Simulation summary

## Na3VH6 [R-3]
DFT-PBEsol results
remark: doubtful: the cell is unstable against strain in DFT
elastic stiffness c11: 49.61 GPa
elastic stiffness c12: 30.63 GPa
elastic stiffness c13: 16.67 GPa
elastic stiffness c33: 57.18 GPa
elastic stiffness c44: -8.64 GPa

## LaScCu2O2Te2 [P4mm]
SevenNet-l3i5 (machine-learned potential) results
remark: doubtful: the cell is unstable against strain in DFT
elastic stiffness c11: 116.8 GPa
elastic stiffness c12: 37.54 GPa
elastic stiffness c13: 43.85 GPa
elastic stiffness c33: 81.32 GPa
elastic stiffness c44: -15.32 GPa

## Ni-Cu-Mg compound Ni2CuMg3 [P-3m1, #164]
EAM (force field) results
elastic stiffness c11: 134.7 GPa
elastic stiffness c12: 69.70 GPa
elastic stiffness c13: 48.87 GPa
elastic stiffness c33: 157.5 GPa
elastic stiffness c44: 15.15 GPa

## Os2N (osmium nitride) [P6_3/mmc, #194]
PET-OMat-S (machine-learned potential) results
remark: doubtful: the cell is unstable against strain in DFT
elastic stiffness c11: 557.7 GPa
elastic stiffness c12: 190.9 GPa
elastic stiffness c13: 295.9 GPa
elastic stiffness c33: 606.9 GPa
elastic stiffness c44: -95.31 GPa

## Zn5Si (zinc silicide) [P-62m, #189]
PET-OMat-S (machine-learned potential) results
elastic stiffness c11: 102.6 GPa
elastic stiffness c12: 97.56 GPa
elastic stiffness c13: 46.30 GPa
elastic stiffness c33: 59.84 GPa
elastic stiffness c44: -0.24 GPa

## NaAlS2 (sodium aluminum sulfide) [R-3m, #166]
AM05 results
remark: doubtful: the cell is unstable against strain in DFT
elastic stiffness c11: 98.40 GPa
elastic stiffness c12: 27.51 GPa
elastic stiffness c13: 15.31 GPa
elastic stiffness c33: 174.0 GPa
elastic stiffness c44: -22.97 GPa

## CuNO3 [R-3c, #167]
MACE-MPA-0+D3(BJ) (machine-learned potential) results
elastic stiffness c11: 89.67 GPa
elastic stiffness c12: 84.69 GPa
elastic stiffness c13: 44.04 GPa
elastic stiffness c33: 114.4 GPa
elastic stiffness c44: 7.73 GPa

## Y-Ta-Ru compound YTa2Ru3 [P4/mmm, #123]
PET-OMAD-S (machine-learned potential) results
elastic stiffness c11: 331.3 GPa
elastic stiffness c12: 111.5 GPa
elastic stiffness c13: 85.75 GPa
elastic stiffness c33: -34.17 GPa
elastic stiffness c44: 57.69 GPa

## LaAuZnP2 (lanthanum gold zinc phosphide) [P3m1, #156]
DFT-PBEsol results
remark: doubtful: the cell is unstable against strain in DFT
elastic stiffness c11: 167.4 GPa
elastic stiffness c12: 54.94 GPa
elastic stiffness c13: 56.81 GPa
elastic stiffness c33: 156.7 GPa
elastic stiffness c44: -35.85 GPa

## Pt2AgS3 (platinum silver sulfide) [P-3m1, #164]
MACE-MPA-0 (machine-learned potential) results
elastic stiffness c11: 118.7 GPa
elastic stiffness c12: 54.25 GPa
elastic stiffness c13: 36.97 GPa
elastic stiffness c33: 49.96 GPa
elastic stiffness c44: -0.08 GPa
highest Γ-point phonon frequency of the simulation cell: 328.7 cm⁻¹

## TaAgGe2 (tantalum silver germanide) [P4/nmm, #129]
PET-OMat-S (machine-learned potential) results
elastic stiffness c11: 128.1 GPa
elastic stiffness c12: 162.5 GPa
elastic stiffness c13: 94.57 GPa
elastic stiffness c33: 149.9 GPa
elastic stiffness c44: 50.27 GPa

## Na3BiS4 (sodium bismuth sulfide) [I-43m, #217]
PET-MAD-S 1.6+D3(BJ) (machine-learned potential) results
elastic stiffness c11: 32.70 GPa
elastic stiffness c12: 20.63 GPa
elastic stiffness c44: -0.22 GPa